Calculated properties

| compound | symmetry | system | functional | remark | result |
|---|---|---|---|---|---|
| tetragonal ordered In0.8Al0.2P0.6Sb0.4 | #119 | - | PET-OMat-S (machine-learned potential) | - | lowest zone-centre optic mode frequency (negative when imaginary) 40.82 cm^-1 |
| tetragonal Ag4Zn5Al | #123 | (110) facet, 3.9 Å thick layer | PBEsol | - | E_surf 1.1 J m⁻² |
| trigonal V2CoNi2Si4 | #156 | (11-20) facet, 7.5 Å thick layer | r²SCAN+rVV10 | - | density of states within about 0.2 eV of the Fermi energy 0.459 states/eV per atom; near-E_F spin polarization 53.81 %; maximum site-projected spin moment 2.547 μB |
| trigonal La2PbI2 | #164 | - | HISS+SOC | - | calculated lowest direct band-gap energy E_dir 0.653 eV |
| monoclinic Ru2PtAg | #8 | neutral Ru_Pt center, 36-atom host supercell | HISS | - | density of states within about 0.4 eV of the Fermi energy 0.625 states/eV per atom |
| rhombohedral V3CoGaSe8 | #160 | As_Se center (next to 1 Ga and 3 V), substitution level 1/16 | HSE12 | - | cell spin magnetic moment 9 μB; maximum site-projected spin moment 1.768 μB |
| tetragonal TiIr2Ga | #123 | Hf_Ti center, substitution level 1/8 | HSE06 | - | density of states within about 0.4 eV of the Fermi energy 0.261 states/eV per atom |
| orthorhombic Ca2MgWN4 | #31 | (110) facet, 9.5 Å thick layer | PET-MAD-S 1.6 (machine-learned potential) | - | E_surf 0.9 J m⁻² |
| rhombohedral RuNiCu2 | #160 | (11-20) facet, 3.9 Å thick layer | HSE06 | doubtful: the cells may be in different spin or electronic states, so their differences needn't come from the stated change | work function 4.1 eV |
| rhombohedral MgAg4Al2 | #166 | - | EAM (force field) | doubtful: it relaxed to a cell whose proportions differ from the given one's by over 8%; without LO-TO splitting | highest-frequency Γ mode without LO–TO splitting 279 cm^-1 |
| MgYCu2 | Fm-3m | (110) surface, 4.6 Å film | PET-OMat-S (machine-learned potential) | - | E_surf 0.9 J m⁻² |
| rhombohedral ordered Mg0.375Zn0.625O | #160 | neutral V_Zn center (site 2 of 5), 48-atom host supercell | WC | - | cell spin magnetic moment 1.965 μB; maximum site-projected spin moment 0.407 μB |
| trigonal Pd2Au3In3 | #157 | Cd_Au center, substitution level 1/9 | r²SCAN+SOC | doubtful | density of states within about 0.4 eV of the Fermi energy 0.247 states/eV per atom |
| BaSrPt8B2 | P6/mmm | neutral Ba interstitial, 36-atom cell, from the pure elements | PBEsol | doubtful: a label or description may not fit the structure that was computed | E_form 3.7 eV |
| tetragonal HfNb2VC4 | #139 | (100) facet, 8.9 Å thick layer | r²SCAN+SOC | - | work function 3.6 eV |
| antiperovskite MgCo3C | - | Cu_Mg center, with 25% copper | PBEsol | - | density of states within about 0.4 eV of the Fermi energy 1.070 states/eV per atom; near-E_F spin polarization -33.00 %; cell spin magnetic moment 4.999 μB; maximum site-projected spin moment 0.448 μB |
| rhombohedral CoPtNiSi3 | #160 | neutral V_Pt center, 24-atom host supercell | HSE06 | - | density of states within about 0.4 eV of the Fermi energy 0.366 states/eV per atom |
| tetragonal Rh3Co4 | #139 | Cu_Co center (site 2 of 2), substitution level 1/20 | PBEsol | - | density of states within about 0.4 eV of the Fermi energy 1.370 states/eV per atom; near-E_F spin polarization -17.42 %; cell spin magnetic moment 35.76 μB; maximum site-projected spin moment 1.747 μB |
| tetragonal BSi2P | #122 | - | PBEsol | without LO-TO splitting | highest-frequency Γ mode without LO–TO splitting 763 cm^-1 |
| orthorhombic Be2PN3 | #36 | Se_N center (next to 3 Be and 1 P), substitution level 1/18 | r2SCAN | doubtful: two programs disagree under PBEsol | energy of substitution 6.9 eV |
| rhombohedral PtNi2Sn4 | #166 | neutral V_Sn center (10-fold site), 28-atom supercell, referenced to the pure elements | PET-MAD-S 1.6 (machine-learned potential) | - | E_form 1.3 eV |
| InBNP | Cm | (010) surface, 6.0 Å film | HSE06 | - | VBM depth below vacuum 5.3 eV |
| orthorhombic UNi3Pt2 | #44 | - | MACE-MPA-0 (machine-learned potential) | - | V/N 15 Å³/atom |
| cubic VTc | #221 | (110) facet, 6.3 Å thick layer | r²SCAN+SOC | - | work function 4.8 eV |